When the (1 1 0) surface plane of WCu (P4/mmm) (14.9-Å-thick slab) is calculated with PBEsol, the work function φ is 4.49 eV. When the (1 1 0) surface plane of W (13.4-Å-thick slab) is calculated with rev-vdW-DF2, the work function φ is 5.07 eV. Experimentally, it has a work function of 5.1 eV (single crystal, (110) face, photoemission). When the (11-20) surface plane of HfMoFe2Sb2 (R3m) (8.4-Å-thick slab) is calculated with PBEsol (remark: doubtful), the work function φ is 4.27 eV. When the (0 0 1) surface plane of rock salt ZrN (Fm-3m) (11.5-Å-thick slab) is calculated with vdW-DF, the work function φ is 2.20 eV. Measurements on ZrN (Fm-3m) find a work function of 3.9 eV. When a film with its surfaces parallel to the (100) planes of Cu3Sb (approximately 9 Å thick, with Ag on the outermost Cu sites) is calculated with r2SCAN, the work function φ is 4.37 eV. We ran PBEsol on the (010) surface of Ti3CN2 (Cmmm) (12.7 Å film) and found that its work function φ is 3.47 eV. When P substituting for S in a sheet of MoSSe (25% P) is calculated with r2SCAN, the work function φ is 5.79 eV. When the (1 0 0) surface plane of W4Mo (C2/m) (12.9-Å-thick slab) is calculated with PBEsol, the work function φ is 4.42 eV.